Calculated properties

Crystal	Space group	Method	Remark	Result
ZnInCo2Ir2Hf2	P-4m2	PBEsol+DMFT	-	highest long-lived on-site d-electron moment in the paramagnetic (PM) phase 0.624 μB; maximum instantaneous local moment of a d shell 1.492 μB; quasiparticle mass enhancement 2.216
GeSb2	Pbam	r2SCAN+D3(BJ)	doubtful: the gap is so narrow that the bands may be crossed or inverted	calculated minimum vertical band gap 0.299 eV